At the HSE06 on r2SCAN geometries level, an O atom (bonded to 1 In and 2 Ga; 2.69 Å from the defect) at an O vacancy holding one H (charge -1; as H on metal; the missing O was bonded to 1 In and 2 Zn; nearest metals Zn at 1.8 Å, In at 1.9 Å, Zn at 1.9 Å, In at 3.1 Å and Ga at 3.5 Å) in amorphous multicomponent oxide with In, Ga and Zn cations in a mole ratio of 3:1:2 (remark: such values missed their lab check; a learned potential made the glass; it may ionize in a larger cell; metals trap two of the electrons, and in HSE06 such forms are almost never as stable as charge +1) shows a NQCC C_Q for ¹⁷O of 4.79 MHz. At the optB88-vdW//rev-vdW-DF2 level, Cl transfer from adsorbed CpZrCl3 to adsorbed AlCl2, giving CpZrCl2* + AlCl3*, on Al-terminated D0₂₃ ZrAl3(110) (remark: this method puts whole depositions too far uphill) shows a ΔEr (each adsorbed species calculated separately) of -0.48 eV.